{"formula": "intermetallic Mg2Au3Ag4", "sg": "C2/m", "xc": "GGA-PBEsol", "mean Ag–neighbor distance (12 nearest neighbors) [Å]": 2.880}
{"formula": "intermetallic Pd2AuSn4", "sg": "R-3m", "xc": "vdW-DF-cx", "D(E) averaged from about 0.2 eV below to about 0.2 eV above EF [states/eV per atom]": 0.348}
{"formula": "intermetallic TaFe2Sn", "sg": "Fm-3m", "case": "neutral Fe vacancy (VFe), 32 atoms/cell", "xc": "GGA-PBEsol", "remark": "not the ground state; doubtful", "D(E) averaged from about 0.4 eV below to about 0.4 eV above EF [states/eV per atom]": 0.594, "near-EF spin polarization [%]": 48.20, "net spin magnetisation per cell [μ_B]": 6.076, "max. atomic spin moment ms [μ_B]": 0.981}
{"formula": "Na2PbGeSe4", "sg": "Cm", "xc": "HSE", "computed widest gap in the density of states around EF [eV]": 2.172, "computed energy gap between occupied and unoccupied states [eV]": 2.172}
{"formula": "Ni2AuCu", "sg": "P4mm", "xc": "r²SCAN", "cell parameter a [Å]": 2.744, "c-axis length [Å]": 6.679}
{"formula": "Sr5Si2As", "sg": "I4/mcm", "case": "neutral Si vacancy (VSi), 32-atom cell, chemical potentials of the pure elements", "xc": "PET-MAD-S 1.6 (machine-learned potential)", "E_f [eV]": 2.1}
{"formula": "VNi", "sg": "P4/mmm", "xc": "r²SCAN", "cell parameter a [Å]": 2.498, "c-axis length [Å]": 3.710, "mass density [g/cm³]": 7.865, "mean nearest-neighbour distance [Å]": 2.498, "smallest interatomic separation [Å]": 2.498}
{"formula": "CdCl2-type CoCl2", "sg": "R-3m", "case": "sheet, 3 layers", "xc": "DFT-LDA", "max. atomic spin moment ms [μ_B]": 2.380}
{"formula": "BaMg2Au", "case": "(001) film, about 13 Å thick (on the ordered crystal's own axes), with Cd for the outermost Mg", "xc": "HSE", "D(E) averaged from about 0.2 eV below to about 0.2 eV above EF [states/eV per atom]": 0.506}
{"formula": "intermetallic Co5Ag3", "sg": "P3m1", "case": "Au atom occupying an Ag lattice site (AuAg) (site 2 of 3), 16.7% Au substitution", "xc": "WC", "D(E) averaged from about 0.4 eV below to about 0.4 eV above EF [states/eV per atom]": 0.951, "near-EF spin polarization [%]": -67.08, "net spin magnetisation per cell [μ_B]": 17.32, "max. atomic spin moment ms [μ_B]": 1.793}
{"formula": "BaSrSn4O6 (barium strontium tin oxide)", "sg": "Amm2", "xc": "GGA-PBEsol", "mean atomic volume [Å^3/atom]": 19}
{"formula": "ScZrSi", "sg": "P4/nmm", "case": "(100) surface, 16.0 Å film", "xc": "GGA-PBEsol", "computed energy band gap [eV]": 0.0}